Computed values

Calculations on N-doped ZnTe (F-43m, 5.6×10²⁰ cm⁻³, 3.12% of Te sites substituted) (periodic impurity array (q = 0), undoped r2SCAN+rVV10 latt. params., w/o SOC) with LAK on r2SCAN geometries (remark: not checked against measurements) yield an EV − EF (undoped host with the same number of holes in jellium) of 0.161 eV.

Calculations on GaAs:Ca (F-43m, [Ca] = 1.4×10²¹ cm⁻³, 6.25% of the Ga sublattice) (neutral dopants in a periodic supercell, undoped r2SCAN lattice parameters, without SOC) with DFT-r2SCAN (remark: not checked against measurements) yield an E_VBM − EF of 0.229 eV and a CBM position above EF of 1.214 eV.

Calculations on Ge (Fd-3m) doped with 1.56 at.% substitutional Zn (6.8×10²⁰ cm⁻³) (periodic dopants in the neutral charge state, undoped r2SCAN lattice vectors, spin-orbit effects omitted, bottom of the conduction band taken at L) with TASK on r2SCAN geometries (remark: not checked against measurements) yield a Fermi level position below the VBM in a rigid-band model of the undoped host with the same number of holes of 0.543 eV and a rigid-band density of states at the Fermi level of the undoped host at the same hole concentration of 4.4e+21 per eV per cm³.

Calculations on V-doped SiGe (F-43m, 7.3×10²⁰ cm⁻³, 3.12% of Si sites substituted) (neutral dopants arranged periodically in an ordered alloy, fixed undoped r2SCAN cell, without spin-orbit interaction) with DFT-r2SCAN (remark: not checked against measurements) yield an EV − EF (undoped host with the same number of holes in jellium) of 0.295 eV.

With DFT-r2SCAN, we obtain for Cu-doped CdTe (F-43m, 9.0×10²⁰ cm⁻³, 6.25% of Cd sites substituted) (periodic impurity array (q = 0), undoped r2SCAN+rVV10 latt. params., w/o SOC) (remark: not checked against measurements) a Fermi level position below the VBM in a rigid-band model of the undoped host with the same number of holes of 0.198 eV and a rigid-band density of states at the Fermi level of the undoped host at the same hole concentration of 7.1e+21 per eV per cm³.

With TASK on r2SCAN geometries, we obtain for BAs:Zn (F-43m, [Zn] = 2.3×10²¹ cm⁻³, 6.25% of the B sublattice) (neutral dopants in a periodic supercell, undoped r2SCAN lattice parameters, without SOC) (remark: not checked against measurements) an EV − EF (undoped host with the same number of holes in jellium) of 0.667 eV.

With DFT-r2SCAN, we obtain for Zn-doped GaP (F-43m, 3.9×10²⁰ cm⁻³, 1.56% of Ga sites substituted) (neutral dopants in a periodic supercell, undoped r2SCAN lattice parameters, without SOC) (remark: not checked against measurements) a Fermi level position below the VBM in a rigid-band model of the undoped host with the same number of holes of 0.137 eV and a rigid-band density of states at the Fermi level of the undoped host at the same hole concentration of 4.3e+21 per eV per cm³.

Calculations on InAlP2 (P-4m2) with Cd on 12.5% of the Al sites (1.4×10²¹ cm⁻³) (ordered alloy, periodic array of neutral dopants, at the undoped r2SCAN lattice, no spin-orbit coupling) with DFT-r2SCAN (remark: not checked against measurements) yield a Fermi level position below the VBM in a rigid-band model of the undoped host with the same number of holes of 0.297 eV and a rigid-band density of states at the Fermi level of the undoped host at the same hole concentration of 9.4e+21 per eV per cm³.